Task: estimate the DFT-r2SCAN result for Hf2CuBTe2 in P3m1.
Answer: density 9.29 g/cm³, energy above competing phases 235 meV/atom, cohesive energy 5.14 eV/atom and states at Fermi level 0.28 per eV per atom

Task: estimate the DFT-r2SCAN result for Ta2BeSi2 (tantalum beryllium silicide) in P4/mbm.
Answer: density 9.93 g/cm³, energy above competing phases 310 meV/atom, cohesive energy 6.02 eV/atom and states at Fermi level 0.54 per eV per atom

Task: estimate the r²SCAN+rVV10 result for Pd2AuSe6 (palladium gold selenide) in R-3.
Answer: density 8.11 g/cm³, energy above competing phases 43 meV/atom, cohesive energy 3.39 eV/atom and states at Fermi level 0.47 per eV per atom

Task: estimate the DFT-r2SCAN result for Pd2S in P-3m1.
Answer: density 8.62 g/cm³, energy above competing phases 152 meV/atom, cohesive energy 3.90 eV/atom and states at Fermi level 0.65 per eV per atom

Task: estimate the DFT-r2SCAN result for Mg3Nb6O11 (magnesium niobium oxide) in P-3m1.
Answer: density 5.66 g/cm³, energy above competing phases -18 meV/atom and cohesive energy 6.43 eV/atom

Task: estimate the DFT-r2SCAN result for MnSrSiO5 in C2/c.
Answer: density 4.53 g/cm³, energy above competing phases 36 meV/atom and cohesive energy 5.73 eV/atom

Q: What does r²SCAN+D4 give for HfScCuGe2Se6 in Pmn2_1?
A: The density is 5.63 g/cm³.

Task: estimate the DFT-r2SCAN result for CePt8 intermetallic in I4/mmm.
Answer: density 19.13 g/cm³, energy above competing phases 85 meV/atom, cohesive energy 5.93 eV/atom and states at Fermi level 0.90 per eV per atom

Task: estimate the DFT-PBEsol result for Y3BiO3 (yttrium bismuth oxide) in C2/m.
Answer: density 6.76 g/cm³ and energy above competing phases 18 meV/atom

Q: What does DFT-r2SCAN give for V2W7N10 (vanadium tungsten nitride) in Pmm2?
A: The density is 12.34 g/cm³, the energy above competing phases is 98 meV/atom, the cohesive energy is 6.54 eV/atom and the states at Fermi level is 0.30 per eV per atom.

Task: estimate the r²SCAN+rVV10 result for AsS3 in R-3c.
Answer: density 2.58 g/cm³, energy above competing phases 68 meV/atom and cohesive energy 3.11 eV/atom

Q: What does r²SCAN+rVV10 give for Li2SrO2 in P-3m1?
A: The density is 3.74 g/cm³, the energy above competing phases is 72 meV/atom and the cohesive energy is 4.52 eV/atom.

Task: estimate the DFT-r2SCAN result for SrAl2ThO6 (strontium aluminum thorium oxide) in R32.
Answer: density 7.27 g/cm³, energy above competing phases 55 meV/atom and cohesive energy 6.72 eV/atom

Q: What does DFT-r2SCAN give for beryllium antimonide in Ia-3 (no spin)?
A: The density is 4.70 g/cm³, the cohesive energy is 3.03 eV/atom and the states at Fermi level is 0.012 per eV per atom.

Task: estimate the DFT-r2SCAN result for Au2Hf3Zr4N6 in R-3m.
Answer: density 11.35 g/cm³, energy above competing phases 67 meV/atom, cohesive energy 6.80 eV/atom and states at Fermi level 0.28 per eV per atom

Q: What does r²SCAN+U give for Mg3Ge2Nb2O12 in P-1?
A: The density is 4.52 g/cm³.

Task: estimate the DFT-r2SCAN result for ThOsAl2 in Cmcm (no spin).
Answer: density 9.96 g/cm³, cohesive energy 5.84 eV/atom and states at Fermi level 0.542 per eV per atom

Task: estimate the r²SCAN+U result for MnAs2O6 in P-31m.
Answer: density 5.29 g/cm³ and energy above competing phases -57 meV/atom

Task: estimate the r²SCAN+rVV10 result for MoSn7Cd8Cu16Te24Se8 in Cm.
Answer: density 6.04 g/cm³, energy above competing phases 56 meV/atom and cohesive energy 3.21 eV/atom

Q: What does DFT-r2SCAN give for Ac2AgPO2 in R3m?
A: The density is 8.24 g/cm³, the energy above competing phases is 58 meV/atom, the cohesive energy is 5.55 eV/atom and the states at Fermi level is 0.01 per eV per atom.

Q: What does DFT-r2SCAN give for Nb2AuN (niobium gold nitride) in Cmcm?
A: The density is 11.51 g/cm³, the energy above competing phases is 58 meV/atom, the cohesive energy is 5.98 eV/atom and the states at Fermi level is 0.49 per eV per atom.

Task: estimate the r²SCAN+rVV10 result for Na3SrBiO5 in C2/m.
Answer: density 5.43 g/cm³, energy above competing phases 1 meV/atom and cohesive energy 4.07 eV/atom

Task: estimate the DFT-r2SCAN result for CaNi intermetallic in R-3m.
Answer: density 3.32 g/cm³, energy above competing phases -3 meV/atom, cohesive energy 3.48 eV/atom and states at Fermi level 0.65 per eV per atom

Task: estimate the DFT-r2SCAN result for Hf4Zr2Sn3N4 in P3m1.
Answer: density 10.46 g/cm³, energy above competing phases 93 meV/atom, cohesive energy 6.34 eV/atom and states at Fermi level 0.25 per eV per atom